Q: What does PET-OMat-S (machine-learned potential) give for Be3Cd2Mg3S8 [#35]?
A: The volume is 20.2 Å³ per atom.

Q: What does GGA-PBEsol give for AlGa5P2NAs3 [#6]?
A: The mean bond length at the P site for 4-fold coordination is 2.362 Å and the mean bond length at the N site for 4-fold coordination is 2.096 Å.

Task: estimate the GGA-PBEsol result for rock-salt TaC(110) surface (9.4-Å-thick slab).
Answer: DOS near EF (about ±0.2 eV) 0.368 states/eV per atom

Q: What does SevenNet-l3i5 (machine-learned potential) give for AuPt3ZrLu [#8]?
A: The heat of formation is -1.03 eV atom⁻¹.

Task: estimate the GGA-PBE result for a neutral vacancy on the O sublattice (V_O) (site 1 of 6) in ordered W0.5Mo0.5O3 [#7] (32-atom simulation cell, with respect to the elemental phases) (remark: doubtful: it includes the strain energy of another functional's geometry).
Answer: formation energy 3.86 eV

Task: estimate the GGA-PBE result for ordered Sn0.5Ge0.5O2 [#65].
Answer: volume 11.2 Å³ per atom

Q: What does r2SCAN+rVV10 give for a neutral I vacancy in CsGeI3 [R3m] (45-atom cell, from the pure elements) (remark: doubtful: it includes the strain energy of another functional's geometry)?
A: The formation energy is 2.76 eV.

Task: estimate the r²SCAN result for ordered Ge0.75Si0.25O2 [#12].
Answer: calculated band gap 2.95 eV

Task: estimate the GGA-PBE result for ordered Sc0.6Al0.4N [#71] (remark: without LO-TO splitting).
Answer: highest optical phonon frequency at Γ 692 1/cm

Q: What does WC give for the (111) surface of L12 Fe3Ni [Pm-3m] (8.0 Å film)?
A: The DOS near EF (about ±0.2 eV) is 1.149 states/eV per atom, the spin polarization near the Fermi level is -53.22 % and the max. atomic spin moment ms is 2.688 μ_B.

Q: What does GGA-PBEsol give for rock-salt BiLu(001) surface (12.3-Å-thick slab)?
A: The mean nearest-neighbour (NN) spacing is 3.033 Å, the film thickness (nucleus to nucleus) is 9.605 Å and the shortest interatomic distance is 2.984 Å.

Q: What does GGA-PBE give for rutile GeO2(101) surface [#136] (12.1-Å-thick slab)?
A: The electron affinity (EA) is 5.37 eV.

Task: estimate the SCAN result for a 2D sheet of SnHf3S6Se2 (remark: doubtful: it includes the strain energy of another functional's geometry).
Answer: heat of formation -1.33 eV atom⁻¹

Q: What does PBE+D3(BJ) give for a sheet of ScSbSe2Te [R3m] (1 layer) (remark: doubtful)?
A: The electron affinity (EA) is 3.99 eV.

Q: What does HSE06@PBE give for the (0001) surface of A-type Lu2O3 [P-3m1] (5.7 Å film)?
A: The IP is 7.93 eV.

Task: estimate the GGA-PBE result for a 2D sheet of ordered Hf0.5Zr0.5NCl [#160] (layer number N = 1) (remark: doubtful).
Answer: electron affinity (EA) 4.77 eV

Task: estimate the r²SCAN result for a neutral vacancy on the B sublattice (V_B) (site 1 of 2) in HfMgB4 [#47] (24-atom simulation cell, with respect to the elemental phases).
Answer: formation energy 2.90 eV

Q: What does GGA-PBE give for ordered Na0.25Li0.75H [#221]?
A: The heat of formation is -0.30 eV atom⁻¹.

Task: estimate the PET-OMat-S (machine-learned potential) result for a neutral vacancy on the Pd sublattice (V_Pd) in Pd6FeMn [#225] (32-atom simulation cell, with respect to the elemental phases).
Answer: formation energy 1.56 eV

Q: What does GGA-PBE give for Sn2PbBaO6(100) surface [#121] (8.8-Å-thick slab)?
A: The mean nearest-neighbour (NN) spacing is 2.154 Å, the film thickness (nucleus to nucleus) is 8.122 Å and the shortest interatomic distance is 1.969 Å.

Q: What does GGA-PBEsol give for rock-salt AlAs [#225]?
A: The bulk modulus B0 is 88 GPa.
In the lab, AlAs (zincblende, F-43m) shows a bulk modulus of 77 GPa.

Q: What does PBE0@PBE give for a neutral Al-on-Ga antisite (Al_Ga) in AlGa2PAs2 [#44] (30-atom supercell)?
A: The calculated max. energy gap near EF is 2.655 eV and the calculated HOMO-LUMO energy gap ΔEHL is 2.655 eV.

Q: What does PBE+D3(BJ) give for Si incorporated on the In sublattice (Si_In) (site 4 of 4) in ordered InSe0.75S0.25 [#156] (1/16 substitution)?
A: The unit-cell edge length a is 4.009 Å, the unit-cell parameter c is 16.25 Å, the average distance from the impurity site to the 4 nearest atoms is 2.308 Å and the relative change in volume per atom is -0.868 %.

Q: What does rSCAN give for 3C-GaP(110) surface (7.7-Å-thick slab) (remark: doubtful: it includes the strain energy of another functional's geometry)?
A: The specific surface energy is 0.90 J m⁻².
In the lab, it shows a surface energy of 1.9 J/m² (zinc-blende, (110) face).

Task: estimate the GGA-PBE result for Tl2Au(101) surface [#140] (8.9-Å-thick slab).
Answer: WF 3.56 eV

Q: What does PW91 give for AgLi2P(0001) surface [#194] (15.3-Å-thick slab)?
A: The DOS near EF (about ±0.2 eV) is 0.070 states/eV per atom.

Q: What does LDA give for O incorporated on the N sublattice (O_N) in w-AlN (1/24 substitution) (remark: doubtful)?
A: The M_tot per cell is 0.003 μ_B and the max. atomic spin moment ms is 0.000 μ_B.

Task: estimate the GGA-PBE result for ordered In0.5Ga0.5As0.5Sb0.5(11-20) surface [#160] (6.6-Å-thick slab).
Answer: IP 4.78 eV

Task: estimate the GGA-PBE result for a neutral Te-on-Se antisite (site 1 of 3) in a sheet of Pt2Se3Te (24-atom cell).
Answer: thickness between the outermost atoms 9.245 Å, mean outward displacement of first-shell atoms from the defect site -0.024 Å and largest displacement of a host atom 0.100 Å

Task: estimate the PBE+D3 result for BiSb3(11-20) surface [#160] (4.4-Å-thick slab) (remark: doubtful: it includes the strain energy of another functional's geometry).
Answer: specific surface energy 0.44 J m⁻²

Q: What does GGA-PBE give for As incorporated on the Si sublattice (As_Si) (site 3 of 3) in ordered Sn0.25Ge0.125Si0.625 [#35] (1/20 substitution) (remark: doubtful: it includes the strain energy of another functional's geometry)?
A: The substitutional energy is 0.27 eV.

Q: What does PW91 give for S incorporated on the N sublattice (S_N) (site 2 of 2) in Ti4CN3 [#123] (1/12 substitution)?
A: The DOS near EF (about ±0.4 eV) is 0.374 states/eV per atom.